Computed values

We ran r2SCAN+U+rVV10 on MnWI₅ in Cmme and found that its D_calc is 5.18 g/cm^3.
We ran DFT (r2SCAN) on antiperovskite Mn3NiN in Pm-3m and found that its maximum on-site magnetic moment is 3.08 μB, its volume magnetization μ0M is 0.00 T, its absolute value of the spin polarization at EF is 0.0 % and its energy change from FM to the most stable non-FM ordering is -42 meV per magnetic atom.
When LaNiO2 in C2/m is calculated with r2SCAN+U, the maximum on-site magnetic moment is 0.92 μB, the volume magnetization μ0M is 0.00 T and the energy change from FM to the most stable non-FM ordering is -2.6 meV per magnetic atom.
When CuMoTe₂Cl in P3̄m1 is calculated with r2SCAN+rVV10, the magnetic moment per atom is 0.0 μ_B/atom.
We ran hybrid DFT (HSE06) on AgInTe2 in I-42d and found that its computed direct gap Eg^dir is 0.99 eV and its D_calc is 5.80 g/cm^3. Experimentally, AgInTe2 (I-42d) has a smallest direct gap of 1.12 eV (300 K, absorption) and a density of 6.08 g/cm³ (chalcopyrite).
We ran r2SCAN+rVV10 on Ti₂Ta₃C₄F in P3̄m1 and found that its atomic volume is 11 Å³/atom.
When CoNiSi in Pnma is calculated with DFT (r2SCAN), the formation energy from the elements is -0.4 eV per atom.
We ran hybrid DFT (HSE06) on HfMoO4(TeO3) in P21/m and found that its computed direct gap Eg^dir is 5.24 eV.
We ran DFT (r2SCAN) on TaCuSi in Pnma (no spin) and found that its K0 is 207 GPa.
When BiOF in Pnma is calculated with hybrid DFT (HSE06), the computed direct gap Eg^dir is 4.74 eV, the D_calc is 9.04 g/cm^3 and the formation energy ΔEcp relative to the most competing phases is 13 meV atom⁻¹. Measurements on BiOF (P4/nmm) find a band gap of 3.64 eV. Measurements on BiOF (zavaritskite, P4/nmm) find a density of 9.21 g/cm³ (calculated from X-ray cell).
We ran DFT (r2SCAN) on LiLa2ReO6 in P21/c and found that its transport spin polarization for the optimal current direction is 0.0 %, its largest altermagnetic splitting between spin-up and spin-down bands is 0.00 eV, its average altermagnetic (AM) splitting of opposite-spin bands is 0.000 eV and its energy by which the lowest altermagnetic ordering is favored over its best non-AM competitor is -10.2 meV per magnetic atom.
When CsCoO₂ in Immm is calculated with r2SCAN+U, the magnetic moment per atom is 0.0 μ_B/atom.
We ran hybrid DFT (HSE06) on SiPH6Br in R3 and found that its computed bandgap is 5.9 eV.
We ran hybrid DFT (HSE06) on KTaS₃ in Pna2₁ and found that its computed direct gap Eg^dir is 0.78 eV.
We ran DFT (r2SCAN) on NaBaSF in P4/nmm and found that its magnetic moment per atom is 0.0 μ_B/atom.
We ran DFT (r2SCAN) on MnP in P2₁3 (spin-paired calculation) and found that its D_calc is 6.43 g/cm^3 and its energy of cohesion is 3.62 eV per atom. Experimentally, MnP (Pnma) has a density of 5.776 g/cm³ (X-ray).
When Ba3SrNb2O9 in P-3m1 is calculated with DFT (r2SCAN), the K0 is 97 GPa.
When Rb2LiAlF6 in Fm-3m (temperature: 1200) is calculated with PET-MAD, the mean αL (300–1200 K) from uMLIP molecular dynamics is 46.8 ppm/K and the axial CTE anisotropy α_max − α_min (300–1200 K, universal MLIP MD) is 0.0 ppm/K.
We ran DFT (r2SCAN) on CuInO(AsO₄) in C2/c and found that its atomic volume is 13 Å³/atom.
When nickeline (NiAs) is calculated with DFT (r2SCAN), the D_calc is 7.87 g/cm^3, the formation energy ΔEcp relative to the most competing phases is 8 meV atom⁻¹, the energy of cohesion is 4.05 eV per atom and the Fermi-level density of states is 0.46 per eV per atom. As measured, it has a density of 7.776 g/cm³ (niccolite, 298 K, X-ray diffraction).
When MgCr2VS6 in R-3 is calculated with r2SCAN+rVV10, the atomic volume is 18 Å³/atom.
We ran r2SCAN+U on K₃U₄O₁₂ in P4mm and found that its computed bandgap is 1.2 eV.
When MgCN₂ in P4₂/mmc is calculated with DFT (PBE), the formation energy from the elements is -0.5 eV per atom. As measured, MgCN2 (R-3m) has a formation enthalpy of -61 kcal/mol (298 K).
We ran DFT (PBE) on MnS3 in P63/mcm and found that its maximum on-site magnetic moment is 1.81 μB, its volume magnetization μ0M is 0.00 T, its absolute value of the spin polarization at EF is 0.0 % and its energy change from FM to the most stable non-FM ordering is -1 meV per magnetic atom.